Computed values

Crystal & Space group & System & Theory & Remark & Result & experiment \\
\hline
rhombohedral Ga$_3$AlBN$_5$ & R3m & - & BEEF-vdW & - & average volume per atom 10.5 Å3/atom & - \\
epsilon-bismuth trioxide & Pccn & -1.2% isotropic strain within the (001) plane & HSE06 hybrid DFT & - & calculated smallest direct gap 3.237 eV & unstrained Bi2O3 (β, tetragonal, P-421c): band gap = 2.58 eV \\
monoclinic Lu$_2$ScAlO$_6$ & C2/m & under uniaxial strain of +3% in the [010] direction & N12 & - & CBM effective mass 0.64 mₑ & - \\
tetragonal Hf$_8$Cr & I4/mmm & - & r2SCAN+rVV10 & - & electronic density of states near the Fermi level (within about 0.2 eV) 1.400 states/eV per atom & - \\
rhombohedral Sr$_2$La$_2$ZnW$_2$O$_{12}$ & R-3 & - & DFT (PBEsol) & doubtful & hole effective mass (harmonic mean over directions) 1.680 mₑ & - \\
hexagonal Sc$_6$RuSe$_2$ & P-62m & - & mBEEF & - & electronic density of states near the Fermi level (within about 0.2 eV) 0.945 states/eV per atom & - \\
SrCaMg4Al4N8 & P1 & +2.25% biaxial strain in the (001) plane & HSE06 hybrid DFT & - & average volume per atom 12.5 Å3/atom & - \\
tetragonal LaYLu$_2$O$_6$ & P4/mmm & - & vdW-DF-cx & - & CBM effective mass 0.70 mₑ & - \\